harmonic transition-state theory on r²SCAN+rVV10//rev-vdW-DF2 run on Mo(NH2)(CO)* → Mo(NH2)* + CO* on the Mo/N-terminated β-Mo2N(001) surface (remark: the same calculation in rev-vdW-DF2 missed its lab check on barriers) finished: log10 of the forward rate constant in s⁻¹ (200 °C) = 6.0, log10 of the forward rate constant in s⁻¹ (300 °C) = 7.3, log10 of the forward rate constant in s⁻¹ (400 °C) = 8.2
HSE06 on r²SCAN geometries run on a-InGaZnO (In:Ga:Zn = 4:1:1), Ga atom (bonded to 4 O; to 5 O without the defect; 2.37 Å from the defect) at an O vacancy holding one H (charge +1; as H on metal; the missing O was bonded to 3 In and 1 Ga; nearest metals In at 2.2 Å, In at 2.2 Å, In at 2.3 Å, Ga at 2.4 Å and In at 3.1 Å) (remark: such values missed their lab check; a learned potential made the glass) finished: quadrupole coupling C_Q of ⁷¹Ga = 12.7 MHz
optB88-vdW//rev-vdW-DF2 run on reaction Ru(dmbd)(CO)3* + O* → Ru(CH3C(CH)C(CH2)CH3)(CO)3* + OH* on Ru(10-11), dmbd: 2,3-dimethylbutadiene (remark: this method puts whole depositions too far uphill) finished: reaction energy (each species adsorbed separately) = 0.07 eV
a mean-field microkinetic model on optB88-vdW//rev-vdW-DF2 (worse than guessing on published processes) run on thermal ALD of Rh on Rh(111) from Rh(MeCp)(chd), then HCOOH, doses: 10 Pa for 2 s then 100 Pa for 10 s, with 5 s purges, chd: 1,3-cyclohexadiene (remark: this model missed its lab check; the model has no sink for the precursor's carbon, so any that stays limits growth; no growth of Rh, with solid C favoured; that may be false, as this functional puts deposition too far uphill) finished: net Rh growth per cycle (100 °C) = 0.00 atoms/nm², net Rh growth per cycle (200 °C) = 0.00 atoms/nm², net Rh growth per cycle (300 °C) = 0.00 atoms/nm²
PBEsol on HSE06 geometries run on monoclinic Ga2O3, N_i, charge +2, spin 1/2, about C1 symmetry, nucleus: N with 2 O at 1.30 to 1.35 Å and 1 Ga at 1.98 Å, part of the defect and with the most spin finished: isotropic ¹⁴N hyperfine coupling a = 25.9 MHz, axial ¹⁴N hyperfine coupling b (A∥ = a + 2b) = 34.6 MHz, quadrupole coupling eQVzz/h of ¹⁴N = 4.93 MHz, net spin on the atom (in its Voronoi cell) = 0.563 electrons
RPBE//rev-vdW-DF2 run on MoBr4 (C2/m, monoclinic) (remark: not checked against measurements; open d shells are described poorly without a U) finished: formation energy (from solid Mo and Br₂ gas) = -0.46 eV/atom
r²SCAN with semicore states run on low-density amorphous structure of InGaZnO4 at 4.75 grams per cubic centimetre, 96 O atoms, melt-quench model no. 3, without defects (remark: such values missed their lab check; a learned potential made the glass) finished: mean size of the quadrupole coupling C_Q of ¹⁷O (over all) = 4.35 MHz, mean size of the quadrupole coupling C_Q of ¹⁷O (over the 70 bonded to 3 metals) = 4.93 MHz, mean size of the quadrupole coupling C_Q of ¹⁷O (over the 26 bonded to 4 metals) = 2.81 MHz
r²SCAN on r²SCAN+rVV10 geometries run on free-standing SnO2(001) (α-PbO2-type parent phase, Pbcn, No. 60, thickness of 4 cation layers), Miller indices referred to a 4.7 × 5.7 × 5.2 Å cell, clean surface (remark: not checked against measurements; it may have no barrier to the lower form; only metastable) finished: surface energy (mean of both faces) = 1.67 J/m2, energy relative to the bulk rutile (P42/mnm) phase = 757.6 meV per cation, magnitude of the difference between its faces' vacuum levels = 0.19 eV
r²SCAN-D4//ωB97X-D3(BJ) run on the gas-phase ion-pair formation e⁻ + BCl3(NMe3) → BCl3⁻ + NMe3⁺ + e⁻ (remark: not checked against measurements) finished: thermochemical threshold energy at 0 K = 8.03 eV
transition-state theory on ωB97M-V//r²SCAN+rVV10 run on amorphous SiO2 film surface with an areal OH density of 4.1/nm², bis(ethylcyclopentadienyl)ruthenium adsorbed on a full inhibitor layer of methanesulfonic acid (bound by MeSO3H + OH* → CH3SO3* + H2O; 3.4 per nm²), less one molecule per cell,, 1.45 nm² slab cell, gas phase at 10 Pa (remark: not checked against measurements; one patch of a glass that a learned potential made; the slab has a lower form; with estimated vibrations) finished: log10 of the equilibrium fractional coverage by the intact molecule, ignoring reactions (250 °C) = -5.9
HSE06//r²SCAN+rVV10 run on rearranged form of fluorinated rutile TiO2(110), with terminal F and bridging F, after replacing 3.5 O per nm² by 2 F each, reaction O(surface) + 2 HF(g) → 2 F(surface) + H2O(g), 1.15 nm² supercell (remark: not checked against measurements; a rebuilt layer, which a real surface needn't reach; sensitive to the slab's thickness) finished: mean reaction energy (from zero up to this coverage) = -0.81 eV, mean reaction energy (from 2.6 per nm² up to this coverage) = -0.56 eV
PBE0-D3(BJ)//ωB97X-D3(BJ) run on gas-phase dissociative ionization e⁻ + SiH(OEt)3 → SiH(OEt)2 + OEt⁺ (rearranged) + 2 e⁻ (remark: not checked against measurements) finished: thermochemical threshold energy at 0 K = 11.29 eV
ωB97M-V without VV10//ωB97X-D3(BJ) run on gaseous NiCp(OH), name: (cyclopentadienyl)(hydroxo)nickel finished: dipole moment = 1.87 D
rev-vdW-DF2 run on CH3CCH3* on Si-terminated NiSi2(111) (remark: this method missed its lab check) finished: formation energy (against CH4(g) and H2(g)) = 2.34 eV
RPBE//rev-vdW-DF2 run on SiCl3OCH(CH2N(CH3)2)(CH3)* dissociation to SiCl3* + dmap* over NiSi(111) (Ni/Si termination), dmap: 1-dimethylamino-2-propoxide (remark: it probably has a faster way to split; only an estimate, as no saddle converged) finished: energy of the transition state relative to the gas-phase reactant = 1.86 eV
RPBE run on V_O near the SiO2/Al0.25Ga0.75N interface on the polar faces of Al0.25Ga0.75N, 1.0 Å into the amorphous SiO2 from interface 1, the metal face, (0001), of Al0.25Ga0.75N against SiO2, total charge 0, reaction: the O vacancy + H2 → 2 H on its cations (remark: one path at one site in one model; not checked against measurements) finished: reverse barrier = 1.24 eV